{"compound": "SrSnSe2", "space_group": "R-3m", "method": "r²SCAN+rVV10", "conduction-band effective mass parallel to the ab plane [m0]": 0.20, "electron effective mass along [001] [m0]": 0.71}
{"compound": "Rb2Cu2US4", "space_group": "C2/m", "method": "DFT-r2SCAN", "magnitude of the U spin magnetic moment with spin-orbit coupling [μ_B]": 1.82}